Simulation summary

1. copper indium tin oxide CuInSnO₄ (Pmc2₁): MACE-MPA-0 (machine-learned potential) volume per atom 12.4 Å^3/atom
2. ScCu2InO4 (P-3m1), +1% biaxial strain in the (0001) plane: r²SCAN volume per atom 13.4 Å^3/atom
3. AlZr₂C MAX phase (P6₃/mmc), -2% biaxial strain in the (0001) plane: MACE-MPA-0 (machine-learned potential) strain energy 11.66 meV per atom, mean in-plane normal stress in the tension-positive convention -5.484 GPa
4. PbSi₂CGe₂ (P3m1): GGA-PBE (remark: doubtful: it includes the strain energy of another functional's geometry) ΔH_f 0.30 eV atom⁻¹
5. cesium sodium iron fluoride CsNa₂Fe₂F₇ (I4/mmm): r²SCAN magnetic moment per atom 0.00 μB/atom
6. In3GaS6 (R3), +1.5% biaxial strain in the (0001) plane: r²SCAN harmonic mean of the directional hole effective masses 0.731 m₀, strain energy 5.214 meV per atom, mean in-plane normal stress in the tension-positive convention 2.527 GPa
7. Ag2Cu3 (R-3m), +3.38% shear strain between [1-100] and [0001]: AM05 density of electronic states g(E) within roughly 0.2 eV on either side of the Fermi level 0.289 states/eV per atom
8. TiPtSe2Te2, sheet, +4% uniaxial strain along a shortest lattice vector, other dimensions held: r²SCAN calculated band gap 0.17 eV
9. Au₄NBr (P4̄3m): revPBE (remark: doubtful) harmonic mean of the directional hole effective masses 0.557 m₀
10. YScN2 (P3m1): GGA-PBE volume per atom 13.1 Å^3/atom
11. lead hafnium tin selenide Pb₂HfSnSe₆ (P4/mmm), at 2.5 GPa: GGA-PBEsol unit-cell edge length a 7.225 Å, c-axis lattice parameter 5.084 Å, density ρ 7.417 g/cm^3, average nearest-neighbor distance ⟨d_NN⟩ 2.749 Å, average nearest-neighbor distance at the 12-coordinate Pb site 3.607 Å
12. Cu3Au-type Pt₃Ni: EAM (force field) (remark: not the ground state) volume per atom 13.9 Å^3/atom